Computed values

SiH₄ adsorbate on a hydroxylated monoclinic ZrO₂(-111) surface with a bridging OH coverage of 4.5 per nm², intact molecule, surface coverage 0.75 nm^-2
functional: r2SCAN+rVV10
remark: a bond of the surface opens
d_min(H_ads-Zr_surf): 2.04 angstrom
d_min(Si_ads-O_surf): 1.81 angstrom
largest change in Si-H bond length on adsorption: 0.224 angstrom